Simulation summary

formula  symmetry  case  theory  remark  result
β-Si3N4  P63/m  Pt on Si's site, charge +1, spin 1/2, about Cs symmetry, nucleus: Si with 4 N at 1.72 to 1.73 Å, 3.15 Å from the atom with the most spin, mean of 2 alike  PBEsol on HSE06 geometries  -  local spin population from Voronoi analysis 0.008 electrons
alpha-germanium  -  Zn interstitial, charge state q = 0  r2SCAN + T-matrix  not checked against measurements; sensitive to a small gap between the defect's levels  frequency of resonant phonon scattering 3.8 THz
clean W(110)  -  reaction C6H13S* → C6H13* + S* at a full inhibitor layer of hexanethiol (bound by HexSH → C6H13S* + ½ H2; 6.1 per nm²), A = 1.48 nm² per cell  transition-state theory on r2SCAN+rVV10  this method missed its lab check on layers' densities and losses; the loss may only thin the layer; the product can fall back, so it assumes a further step that takes 1 s; the products may lie far above their lowest places; the reference surface relaxed to a lower form  log10 of net reaction events per site per second at 150 °C, disregarding competing reactions 1.4; log10 of net reaction events per site per second at 250 °C, disregarding competing reactions 1.2; log10 of net reaction events per site per second at 350 °C, disregarding competing reactions 1.0; log10 of net reaction events per site per second at 450 °C, disregarding competing reactions 0.8
a-InGaZnO<sub>4</sub> at a low density of 4.75 g/cm³  -  O atom (bonded to 1 In and 2 Ga at 1.79 to 2.08 Å), defect-free quenched configuration #4  r2SCAN  such values missed their lab check; a learned potential made the glass  C_Q(¹⁷O) 5.54 MHz; quadrupole asymmetry parameter η 0.50
Ti(N(CH3)2)2Cp adsorbed on N/Ti-terminated TiN(100)  -  -  rev-vdW-DF2  this method missed its lab check  energy of formation from Ti(s), CH<sub>4</sub>(g), NH<sub>3</sub>(g) and H<sub>2</sub>(g) 5.62 eV
aluminum nitride  P6<sub>3</sub>mc  Al vacancy at the threading edge (a-type) dislocation, Burgers vector 1/3⟨11-20⟩, line along [0001], glide plane (1-100), core structure: 4 ring, one defect per 10.0 Å of line  dielectric-dependent r2SCAN hybrid on r2SCAN geometries  the same calculation in r2SCAN missed its lab check in Si; may include the metastable core's own relaxation  binding energy to the dislocation (positive = attractive) for a mid-gap Fermi level, charge state -1 at the core and -2 in the bulk 4.64 eV
isolated neutral As–Y diatomic system  -  energies in the center-of-mass system, classical scattering by the repulsive branch of the lowest state identified  scalar-relativistic ωB97M-V  not checked against measurements  diffusion cross section at 100 eV 4.58 Å²; diffusion cross section at 300 eV 2.78 Å²; diffusion cross section at 1000 eV 1.47 Å²; diffusion cross section at 3000 eV 0.780 Å²
MoO on Si-terminated tetragonal MoSi<sub>2</sub>(112) in the presence of preadsorbed oxygen (12.1 × 10¹⁴ atoms/cm²)  -  in-plane cell area 1.24 nm²  rev-vdW-DF2  the surface itself rearranges; the layer rearranges into a higher form than its reference, and a lower one may exist; an adsorbed atom has sunk below the surface; the layer has a lower arrangement that the search missed; may include a further rebuilding of the surface  net Bader charge of the adsorbate -0.62 e; ΔWF on adsorption 0.20 eV; harmonic ν<sub>max</sub> of the adsorbate 675 1/cm